When Al_B-V_N in h-BN (at the measured lattice, charge 0, spin 1/2, about C2 symmetry, nucleus: N with 3 B at 1.45 Å, 3.13 Å from the atom with the most spin, mean of 2 alike) is calculated with r2SCAN on HSE06 geometries (remark: in a test radical the isotropic part was over 25% off the all-electron value), the isotropic ¹⁴N hyperfine coupling a is 2.27 MHz and the axial ¹⁴N hyperfine coupling b (A∥ = a + 2b) is 0.59 MHz.
We ran PBEsol on HSE06 geometries on a Hf_Al center in AlN (charge -1, spin 1, about Cs symmetry, nucleus: N with 4 Al at 1.84 to 1.91 Å, 3.53 Å from the atom with the most spin) (remark: the ground state is unsure) and found that its isotropic ¹⁴N hyperfine coupling a is 26.0 MHz, its axial ¹⁴N hyperfine coupling b (A∥ = a + 2b) is 1.34 MHz, its quadrupole coupling eQVzz/h of ¹⁴N is -0.17 MHz and its net spin on the atom (in its Voronoi cell) is 0.093 electrons.